## Cd₂AsCl (11-20) surface (#156), 6.6 Å film
PBE+D3 results
remark: doubtful: it includes the strain energy of another functional's geometry
surface energy: 0.39 J/m²

## IrPtSi₂ (010) surface (#11), 5.4 Å film
SevenNet-l3i5 (machine-learned potential) results
surface energy: 1.55 J/m²

## MoP (P-6m2), (11-20) surface, 8.1 Å film
SevenNet-0 (machine-learned potential) results
surface energy: 1.50 J/m²

## Al₅GaSb₆ (010) surface (#8), 13.2 Å film
PET-OMat-S (machine-learned potential) results
surface energy: 0.55 J/m²

## CdHgSeTe (11-20) surface (#156), 9.1 Å film
r2SCAN results
remark: doubtful: it includes the strain energy of another functional's geometry
surface energy: 0.17 J/m²

## orthorhombic tridymite (SiO2) (C2221), (110) surface, 4.3 Å film
PBE results
remark: doubtful: it includes the strain energy of another functional's geometry
surface energy: 0.55 J/m²
experiment: SiO2 (phase not stated): mean surface energy = 0.3 J/m²

## AuNiSn (001) surface (#139), 6.3 Å film
r2SCAN results
surface energy: 0.69 J/m²

## NbMo (100) surface (#65), 8.1 Å film
PBEsol results
remark: doubtful: it includes the strain energy of another functional's geometry
surface energy: 3.27 J/m²

## LaCuAl₃ (100) surface (#107), 4.3 Å film
PBE results
surface energy: 1.25 J/m²

## Pb₂SeS (110) surface (#123), 9.2 Å film
PBE results
surface energy: 0.23 J/m²

## GaAlAs2 (P3m1), (11-20) surface, 6.0 Å film
PET-MAD-S 1.6+D3(BJ) (machine-learned potential) results
surface energy: 0.88 J/m²

## β-silver telluride (001) surface, 15.5 Å film
r2SCAN+D3(BJ) results
remark: doubtful: it includes the strain energy of another functional's geometry
surface energy: 0.61 J/m²

## Cs2Ni3Se4 (Fmmm), (110) surface, 5.4 Å film
PET-OMat-S (machine-learned potential) results
surface energy: 0.51 J/m²

## In₅PAs₄ (11-20) surface (#160), 8.7 Å film
SevenNet-l3i5 (machine-learned potential) results
surface energy: 0.44 J/m²

## trigonal dititanium carbide (11-20) surface (#166), 7.6 Å film
PBEsol results
surface energy: 3.19 J/m²

## CsCl-type nickel monoaluminide (110) surface, 6.1 Å film
PBE results
remark: doubtful: it includes the strain energy of another functional's geometry
surface energy: 1.56 J/m²